Calculations on a neutral missing vanadium atom (next to 8 V) in RhV₈ (space group I4/mmm, tetragonal) (27-atom cell) with rev-vdW-DF2 yield a mean density of states in a window of roughly ±0.4 eV centred on E_F of 1.165 states/eV per atom.

With SOGGA, we obtain for the (110) surface plane of Fe₂IrZr₃ (space group P4/mmm, tetragonal) (9.0 Å film) a mean density of states in a window of roughly ±0.2 eV centred on E_F of 1.033 states/eV per atom, a DOS spin polarization near E_F of -37.02 % and a largest single-site spin moment (m_max) of 1.746 μB.

Calculations on the (11-20) surface of InSbSe2 (space group R-3m) (18.7 Å film) with DFT-HSE06 yield a calculated E_g of 0.00 eV.

With MACE-MPA-0 (machine-learned potential), we obtain for AlHf₂MgNi₄ (space group P-3m1, trigonal) a formation energy of -0.50 eV per atom.

With DFT-PBEsol, we obtain for VW₃ (space group Fm-3m, cubic) a mean density of states in a window of roughly ±0.4 eV centred on E_F of 0.451 states/eV per atom.

Calculations on the (110) surface of Ta3V (space group Fm-3m) (6.8 Å film) with DFT-r2SCAN yield a surface energy of 2.51 J/m2.

With vdW-DF3-opt2, we obtain for GeInNi (space group F-43m, cubic) a mean density of states in a window of roughly ±0.2 eV centred on E_F of 0.347 states/eV per atom and a mean carrier speed at the Fermi energy of 9.019 10⁵ m/s.

Calculations on Mo₅TaW₄ (space group P4/mmm, tetragonal) with EAM (force field) yield a minimum optical phonon frequency ω_min at the Γ point (imaginary modes negative) of 59.46 cm-1.

Calculations on a substitutional Rb impurity at the Ba site in Ba₂IrO₄ (space group I4/mmm, tetragonal) (1 in 10) with r²SCAN+D3(BJ) yield a substitution energy of 3.13 eV.

Calculations on AlCd₄Ga₃Y₄ (space group Imm2, orthorhombic) with DFT-PBEsol (remark: doubtful: the cell and its end members may not have kept one structure) yield a ΔH_mix relative to YCdAl (P63/mmc) and YCdGa (P63/mmc) of 0.400 meV/atom.

Calculations on the (001) surface plane of Pt₅Rh₂ (space group C2/m, monoclinic) (12.2 Å film) with PET-MAD-S 1.6 (machine-learned potential) yield a surface energy of 2.18 J/m2.

With DFT-HSE06, we obtain for F₅Rb₂Ti (space group Immm, orthorhombic) (remark: doubtful: it includes the strain energy of another functional's geometry) a formation energy of -3.32 eV per atom.